Simulation summary

a shorted capacitor of polar (Pca21) Hf0.5Zr0.5O2 (001) between Ti-ended TiN(111) electrodes, 8 cation planes thick, ordered alloy, rock-salt TiN strained to fit the film, abrupt single-domain model, polarization counted from cubic fluorite, with 1/2 O removed for each outermost cation at its top interface, at the top electrode by spin-polarized r2SCAN+rVV10 on geometries relaxed without spin (remark: the same calculation in r2SCAN+rVV10 missed its lab check; includes any change in the interface's bonding) -> electron barrier change ΔΦn upon polarization switching (away from the electrode minus toward it) 0.64 eV